Simulation summary

crystal, space group, method, n(Yb 5d) per atom summed over filled states, n(Yb 4f) per atom summed over filled states, occupied Yb 4f band center relative to the Fermi level [eV], n(Ru 4d) per atom summed over filled states, occupied Ru 4d band center relative to the Fermi level [eV], n(P 3p) per atom summed over filled states
P2Ru2Yb, "I4/mmm, tetragonal", DFT (r2SCAN), 1.9, 13.7, -0.42, 7.4, -3.23, 3.3